DFT results

Formula; System; Theory; Remark; log10 of the site-normalised net rate (s⁻¹) at 150 °C, parallel reactions not considered; log10 of the site-normalised net rate (s⁻¹) at 250 °C, parallel reactions not considered; log10 of the site-normalised net rate (s⁻¹) at 350 °C, parallel reactions not considered; log10 of the site-normalised net rate (s⁻¹) at 450 °C, parallel reactions not considered
a-Ta2O5 with a surface OH coverage of 4.7 per nm²; "reaction SiMe3(NMe2) → SiC5H15N(H)* (in which the surface's O-H bond parts, with what it took from the surface in brackets; SiMe3(NMe2) = (dimethylamino)trimethylsilane), lateral cell area 1.27 nm², under 10 Pa of gas"; transition-state theory on optB88-vdW//r²SCAN+rVV10; "r2SCAN+rVV10 missed its lab check on sticking probabilities; no saddle was found; one patch of a glass that a learned potential made; the product can fall back, so it assumes a further step that takes 1 s; the slab has a lower form"; 3.2; -0.1; -2.4; -4.0
amorphous SiO2 with 4.1 OH per nm²; "reaction Ru(PhEt)(Et-chd) → Ru(PhEt)* + Et-chd (with further changes of bonds; Ru(PhEt)(Et-chd) = (1-ethyl-1,4-cyclohexadiene)(ethylbenzene)ruthenium), 1.45 nm² cell, gas at 10 Pa"; transition-state theory on r²SCAN+rVV10; "this method missed its lab check on sticking probabilities; a higher saddle may lie on the way; a lower path may exist; one patch of a glass that a learned potential made; other bonds change too; the adsorbed and transition states count from slightly different forms of the surface; the adsorbed product is no minimum; the products lie above the transition state; the slab has a lower form"; -5.6; -4.9; -4.4; -4.1